Simulation summary

baddeleyite-type hafnium oxide, point defect Ca_{Hf}, charge -1, spin 1/2, about C1 symmetry, nucleus: Hf with 7 O at 2.04 to 2.22 Å, 2.2 Å from the atom with the most spin
functional: r²SCAN on HSE06 geometries
remark: this charge is never the stable one; the isotropic part lacks core polarization
¹⁷⁷Hf isotropic hyperfine parameter a_iso: -15.6 MHz
axial part (A∥ − A_iso)/2 of the ¹⁷⁷Hf hyperfine tensor: -0.63 MHz